DFT results

Task: estimate the RPBE ΔSCF on r²SCAN+rVV10 geometries result for a surface Cu atom (bonded to 9 Cu, and to Si and Br of the adsorbate; 0.1 Å above the adsorbate-free surface's top heavy atom) beside reacted SiH2Br2 (split into BrH2Si (on Cu) and Br (on Cu)) on adsorbate-free Cu (111) facet (adsorbate coverage of 1.14 per nm²) (remark: its lab check passed, but had no case like this; other products may be lower).
Answer: BE(Cu 2p3/2) relative to the Fermi edge with single-line experimental calibration 932.81 eV and Cu 2p3/2 relative binding energy (substrate line set to zero) 0.00 eV

Q: What does PBEsol ΔSCF on r²SCAN+rVV10 geometries give for a surface Cu atom (bonded to O; 1.0 Å below the adsorbate-free surface's top heavy atom; one of 3 alike) beside reacted SiH2(NHtBu)2 (split into C8H21N2Si (on Cu and O) and OH (with O from the slab, with no bond to the surface)) on bare (111) face of Cu2O (adsorbate coverage of 0.81 per nm²) (remark: its lab check passed, but had no case like this; another termination may be more stable; the surface is metastable, as it has a lower form; includes a rearrangement of the slab; its calibration, in a metal, may not carry over; other products may be lower; less sure for a transition metal in a compound)?
A: The Cu 2p3/2 BE (vs. E_vac of the adsorbate-free surface, one-point calibration to experiment) is 937.51 eV.